Computed values

lead manganese iridium oxide PbMnIrO6 (P-31c, no. 163); r²SCAN+U; nearest neighbours (Mn–O): 1.90 Å; nearest neighbours (Ir–O): 1.93 Å; nearest neighbours (Pb–O): 2.48 Å
cerium copper fluoride CeCuF5 (C2/c, no. 15); r²SCAN; nearest neighbours (Cu–F): 1.91 Å; nearest neighbours (Ce–F): 2.23 Å
lithium mercury gallium chloride Li2HgGa2Cl6 (P-1, no. 2); r²SCAN+rVV10; nearest neighbours (Ga–Cl): 2.22 Å; nearest neighbours (Li–Cl): 2.37 Å; nearest neighbours (Li–Hg): 3.12 Å
calcium gold germanide Ca2Au7Ge (P-4m2, no. 115); r²SCAN; nearest neighbours (Au–Au): 2.66 Å; nearest neighbours (Au–Ge): 2.79 Å; nearest neighbours (Ca–Au): 3.11 Å
Ce-Zn-Sn compound CeZnSn (P63/mmc, no. 194); r²SCAN; nearest neighbours (Zn–Sn): 2.72 Å; nearest neighbours (Ce–Zn): 3.06 Å; nearest neighbours (Ce–Sn): 3.30 Å
Sr-In compound SrIn2 (Imma, no. 74); r²SCAN; nearest neighbours (In–In): 2.94 Å; nearest neighbours (Sr–In): 3.46 Å
K2CdZn2O4 (C2/m); r²SCAN; nearest neighbours (Zn–O): 1.94 Å; nearest neighbours (Cd–O): 2.27 Å; nearest neighbours (K–O): 2.85 Å
Gd(SO4)(OH) (P21/c, no. 14); r²SCAN; nearest neighbours (H–O): 0.97 Å; nearest neighbours (S–O): 1.46 Å; nearest neighbours (Gd–O): 2.32 Å
V2Ir3Pt3 (P-6m2); r²SCAN; nearest neighbours (V–Ir): 2.69 Å; nearest neighbours (V–Pt): 2.69 Å
scandium silver silicide ScAg6Si2 (P4/mmm, no. 123); r²SCAN; nearest neighbours (Si–Si): 2.23 Å; nearest neighbours (Ag–Si): 2.55 Å; nearest neighbours (Ag–Ag): 2.85 Å; nearest neighbours (Sc–Si): 3.06 Å
K4SnTe2Se2 (Pnma); r²SCAN+rVV10; nearest neighbours (Sn–Se): 2.51 Å; nearest neighbours (Sn–Te): 2.77 Å; nearest neighbours (K–Se): 3.25 Å
C10H14Cu2N4O8 (P-1, no. 2); r²SCAN+rVV10; nearest neighbours (Cu–O): 1.88 Å
NaMnPO4 (Cmcm, no. 63); r²SCAN+U; nearest neighbours (P–O): 1.53 Å; nearest neighbours (Mn–O): 2.09 Å; nearest neighbours (Na–O): 2.27 Å
Cu-Ga compound Cu4Ga3 (R-3, no. 148); r²SCAN; nearest neighbours (Cu–Ga): 2.48 Å; nearest neighbours (Cu–Cu): 2.58 Å
BaCu2(TeO3)2Cl2 (P21, no. 4); r²SCAN; nearest neighbours (Te–O): 1.88 Å; nearest neighbours (Cu–O): 1.93 Å; nearest neighbours (Cu–Cl): 2.33 Å; nearest neighbours (Ba–O): 2.58 Å
calcium manganese oxide CaMnO2 (Pmmn, no. 59); r²SCAN+U; nearest neighbours (Mn–O): 2.20 Å; nearest neighbours (Ca–O): 2.33 Å
copper platinum oxide CuPt3O6 (Cmmm, no. 65); r²SCAN; nearest neighbours (Pt–O): 1.96 Å; nearest neighbours (Cu–O): 2.14 Å
thallium iron selenide TlFe2Se2 (Cmcm, no. 63); r²SCAN; nearest neighbours (Fe–Se): 2.49 Å; nearest neighbours (Tl–Se): 3.31 Å
Na3Rh3SnO8 (R-3m); r²SCAN; nearest neighbours (Rh–O): 2.07 Å; nearest neighbours (Sn–O): 2.08 Å; nearest neighbours (Na–O): 2.40 Å
ZrH2Cl3 (P63/mmc, no. 194); r²SCAN+rVV10; nearest neighbours (H–H): 0.75 Å; nearest neighbours (Zr–Cl): 2.54 Å
Fe-Ir-Al compound FeIrAl2 (I4/mmm, no. 139); r²SCAN; nearest neighbours (Fe–Al): 2.49 Å; nearest neighbours (Fe–Fe): 2.52 Å; nearest neighbours (Ir–Al): 2.55 Å
gold gallium telluride AuGaTe4 (C2/m, no. 12); r²SCAN+rVV10; nearest neighbours (Au–Te): 2.68 Å; nearest neighbours (Ga–Te): 2.82 Å
praseodymium copper oxide Pr2Cu2O5 (Pbam, no. 55); r²SCAN; nearest neighbours (Cu–O): 1.91 Å; nearest neighbours (Pr–O): 2.49 Å
YZrRhCu (F-43m); r²SCAN; nearest neighbours (Y–Cu): 2.90 Å; nearest neighbours (Y–Rh): 2.90 Å; nearest neighbours (Zr–Rh): 2.90 Å
Ti-Ni-Pd compound Ti2NiPd6 (Fmmm, no. 69); r²SCAN; nearest neighbours (Ti–Pd): 2.52 Å; nearest neighbours (Ti–Ni): 2.63 Å
Nb4Ni (Fmmm); r²SCAN; nearest neighbours (Nb–Ni): 2.59 Å; nearest neighbours (Nb–Nb): 2.75 Å
rubidium plutonium tin telluride RbPuSnTe3 (P21/m, no. 11); r²SCAN+rVV10; nearest neighbours (Sn–Te): 2.84 Å; nearest neighbours (Pu–Te): 3.12 Å; nearest neighbours (Rb–Te): 3.62 Å
La-Ag-Au compound La4Ag2Au3 (C2/m, no. 12); r²SCAN; nearest neighbours (Au–Au): 2.80 Å; nearest neighbours (Ag–Au): 2.90 Å; nearest neighbours (La–Au): 3.06 Å
potassium beryllium manganese sulfide KBeMnS3 (Cmcm, no. 63); r²SCAN; nearest neighbours (Be–S): 2.11 Å; nearest neighbours (Mn–S): 2.39 Å; nearest neighbours (K–S): 3.10 Å
HfTaCN (R3m, no. 160); r²SCAN; nearest neighbours (Ta–C): 2.20 Å; nearest neighbours (Hf–C): 2.25 Å; nearest neighbours (Ta–N): 2.27 Å
C7H5BF2O3 (P21/c, no. 14); r²SCAN+rVV10; nearest neighbours (H–O): 0.98 Å; nearest neighbours (C–H): 1.08 Å; nearest neighbours (C–O): 1.22 Å; nearest neighbours (C–F): 1.34 Å; nearest neighbours (B–O): 1.35 Å; nearest neighbours (C–C): 1.38 Å
copper magnesium chloride CuMg3Cl8 (C2/m, no. 12); r²SCAN+rVV10; nearest neighbours (Cu–Cl): 2.33 Å; nearest neighbours (Mg–Cl): 2.44 Å